Q: What does r2SCAN meta-GGA give for a (100) slab of cherepanovite (rhodium monoarsenide) (14.1 Å film)?
A: The ⟨d_NN⟩ is 2.421 Å, the distance between the top and bottom atomic planes of the slab is 13.51 Å and the shortest nearest-neighbor distance is 2.376 Å.

Q: What does r2SCAN+SOC give for a neutral Sb-on-Pd antisite defect (SbPd) in cubic PdCu4Sb in F-43m, #216 (24-atom cell)?
A: The D(E) averaged from about 0.4 eV below to about 0.4 eV above E_F is 0.293 states/eV per atom.

Task: estimate the HSE06 hybrid DFT result for monoclinic Au6AgIn3 in P21/m, #11.
Answer: D(E) averaged from about 0.4 eV below to about 0.4 eV above E_F 0.252 states/eV per atom

Q: What does HSE06 hybrid DFT give for a (101) slab of tetragonal ordered Sn0.5Ge0.5Se2 in P-42c, #112 (10.1 Å film)?
A: The theoretical band-gap energy is 1.83 eV.

Q: What does GGA-PBEsol give for a (100) slab of orthorhombic barium chromate(VI) (BaCrO4) in Pnma, #62 (9.0 Å film)?
A: The surface energy γ is 0.46 J m-2.

Q: What does r2SCAN meta-GGA give for a (100)-oriented slab of Ir8Rh (about 8 Å thick ({110} on the underlying cubic axes), with Ni for the outermost Ir)?
A: The D(E) averaged from about 0.2 eV below to about 0.2 eV above E_F is 1.157 states/eV per atom, the spin polarization around the Fermi energy is -6.13 % and the highest spin moment of any atom is 0.898 Bohr magnetons.

Task: estimate the r2SCAN meta-GGA result for triclinic Ba9In4N in P-1, #2.
Answer: unit cell dimension a 5.962 Å, lattice parameter b 10.38 Å and unit-cell edge length c 10.38 Å

Task: estimate the PET-OMat-S (machine-learned potential) result for a neutral S vacancy (next to 3 Co and 1 Mg) in MgZnCo4S8 in F-43m (28-atom cell, from the pure elements).
Answer: E_f 2.18 eV

Q: What does HSE06 hybrid DFT give for monoclinic Ag2In2STeSe2 in C2, #5?
A: The Voigt–Reuss–Hill shear modulus is 15.61 GPa, the E_Hill is 42.12 GPa, the alloy formation enthalpy from the C2 parent compounds Ag2In2STe3 and Ag2In2SSe3 is 3.736 meV/atom, the polycrystalline Poisson's ratio ν (Hill average) is 0.349, the isotropic aggregate V_P is 3.498 km s⁻¹ and the transverse wave speed c_T in a polycrystalline solid is 1.682 km s⁻¹.

Q: What does MS1 give for a substitutional Cu impurity at the Ag site (CuAg) (next to 2 Ag and 10 Au) in orthorhombic Au13Ag3 in Amm2, #38 (1 in 6) (remark: doubtful)?
A: The D(E) averaged from about 0.4 eV below to about 0.4 eV above E_F is 0.277 states/eV per atom.

Task: estimate the r2SCAN meta-GGA result for Ta5WMo6 in Immm.
Answer: D(E) averaged from about 0.4 eV below to about 0.4 eV above E_F 0.601 states/eV per atom

Q: What does GGA-PBEsol give for cubic baria (BaO) in F-43m, #216?
A: The unit cell dimension a is 5.895 Å, the theoretical density is 4.972 g/cc, the ⟨d_NN⟩ is 2.553 Å and the average distance from O to its 4 nearest neighbors is 2.553 Å.
Experiment gives BaO (halite type, Fm-3m) a density of 6.02 g/cm³.

Task: estimate the HSE06 hybrid DFT result for monoclinic AgH3NBr in P21/m, #11.
Answer: theoretical maximum bandgap in the neighbourhood of the Fermi energy 3.822 eV and theoretical highest occupied to lowest unoccupied eigenvalue gap 3.822 eV

Task: estimate the DFT-LDA result for orthorhombic LaCuS2 in Pnma, #62 (remark: doubtful: it includes the strain energy of another functional's geometry).
Answer: formation energy -1.48 eV atom⁻¹

Q: What does r2SCAN meta-GGA give for a substitutional Zn impurity at the Pd site (Zn_Pd) (next to 10 Pd and 2 V) in tetragonal VPd8 in I4/mmm, #139 (1 in 24)?
A: The D(E) averaged from about 0.4 eV below to about 0.4 eV above E_F is 0.881 states/eV per atom.

Task: estimate the revTPSS result for tetragonal Cd4O2TeSe in I-4, #82 (remark: doubtful: it includes the strain energy of another functional's geometry).
Answer: formation energy -0.64 eV atom⁻¹